First-principles data

DFT (LDA) run on trigonal TaWSSe3 (P3m1), Cl_S, 1/4 substitution finished: density of states within about 0.4 eV of the Fermi level = 0.275 states/eV per atom
AM05 run on cubic titanium carbide, Bi_Ti, 1/16 substitution finished: density of states within about 0.4 eV of the Fermi level = 0.225 states/eV per atom
DFT-r2SCAN run on orthorhombic HfZrTiN3 (Imm2), v_Hf^0, supercell of 30 atoms finished: density of states within about 0.4 eV of the Fermi level = 0.263 states/eV per atom
DFT-r2SCAN run on rock-salt HfN (Fm-3m) finished: density of states within about 0.4 eV of the Fermi level = 0.301 states/eV per atom, shear modulus (Hill average) = 165.2 GPa, Young's modulus (Hill average) = 415.0 GPa, elastic constant C11 = 609.6 GPa, elastic constant C12 = 120.5 GPa, elastic constant C44 = 126.5 GPa; vs measured: shear modulus = 174 GPa (rock salt), Young's modulus = 530 GPa (fcc), C11 = 679 GPa (rock salt), C12 = 119 GPa (rock salt), C44 = 150 GPa (rock salt)
rVV10 run on WVS3Se (P3m1) finished: density of states within about 0.4 eV of the Fermi level = 0.270 states/eV per atom, spin polarisation near the Fermi level = -16.64 %, largest spin moment on one atom = 0.755 μB
DFT-PBEsol run on cubic GeSe2 (germanium diselenide) (Pa-3) finished: density of states within about 0.4 eV of the Fermi level = 0.227 states/eV per atom
DFT-PBEsol run on cubic Nb3As (Pm-3n) finished: density of states within about 0.4 eV of the Fermi level = 0.705 states/eV per atom
DFT-PBEsol run on TiTa2VO8 (P2/m) finished: density of states within about 0.4 eV of the Fermi level = 0.475 states/eV per atom, spin polarisation near the Fermi level = 53.15 %, largest spin moment on one atom = 1.843 μB
DFT-r2SCAN run on trigonal Sn2S3Te (P3m1) finished: density of states within about 0.4 eV of the Fermi level = 0.196 states/eV per atom
DFT-PBE run on tetragonal TaCo2Al (P4/mmm) finished: density of states within about 0.4 eV of the Fermi level = 0.717 states/eV per atom
DFT-PBE run on A15 Nb3Ge (Pm-3n), Mo substituting for Nb, 1 in 24 (remark: doubtful) finished: density of states within about 0.4 eV of the Fermi level = 0.984 states/eV per atom
DFT-PBE run on orthorhombic VW2NbO8 (Pmmm) (remark: doubtful) finished: density of states within about 0.4 eV of the Fermi level = 0.532 states/eV per atom
DFT-PBEsol run on WFeCo2Sb2 (Pmma), neutral Sb vacancy (next to 5 Co, 4 Fe and 2 W), 24-atom cell finished: density of states within about 0.4 eV of the Fermi level = 0.989 states/eV per atom, spin polarisation near the Fermi level = -32.07 %, net spin moment of the cell = 16.99 μB, largest spin moment on one atom = 2.432 μB
DFT-r2SCAN run on cubic Laves phase Au2Bi, Cd_Au, 6.25% Cd doping finished: density of states within about 0.4 eV of the Fermi level = 0.259 states/eV per atom
DFT-PBE run on TiSe2 (titanium diselenide), Hf_Ti in a sheet, 8.33% Hf doping (remark: doubtful) finished: density of states within about 0.4 eV of the Fermi level = 0.256 states/eV per atom
DFT-PBEsol run on Mo3Fe2CoB3 (Amm2) finished: density of states within about 0.4 eV of the Fermi level = 0.712 states/eV per atom, spin polarisation near the Fermi level = 2.73 %, largest spin moment on one atom = 1.161 μB, energy of mixing from MoFeB and MoCoB in the P-62m structure = -2.093 meV/atom
DFT (LDA) run on BiSbCl8 (Immm) (remark: doubtful: the cells may differ in a second way, such as a distortion that only some of them made, so their differences needn't come from the stated change) finished: density of states within about 0.4 eV of the Fermi level = 0.256 states/eV per atom
optB86b-vdW run on monoclinic AgPt3Au2 (C2) finished: density of states within about 0.4 eV of the Fermi level = 0.803 states/eV per atom
DFT-PBE run on TiVGe2 (Pmm2) finished: density of states within about 0.4 eV of the Fermi level = 0.705 states/eV per atom
vdW-DF-cx run on B1 aluminum arsenide (remark: doubtful) finished: density of states within about 0.4 eV of the Fermi level = 0.316 states/eV per atom
TPSS run on RuCuAl4 (P4/mmm), neutral B interstitial, 24-atom cell finished: density of states within about 0.4 eV of the Fermi level = 0.348 states/eV per atom
DFT-r2SCAN run on rhombohedral PbCdTe2 (R-3m) (remark: doubtful) finished: density of states within about 0.4 eV of the Fermi level = 0.094 states/eV per atom
MS2 run on CaN2 (I4/mmm), O substituting for N, 1 in 16 finished: density of states within about 0.4 eV of the Fermi level = 0.454 states/eV per atom
DFT-PBEsol run on tetragonal Mo3B2 (P4/mbm) finished: density of states within about 0.4 eV of the Fermi level = 0.544 states/eV per atom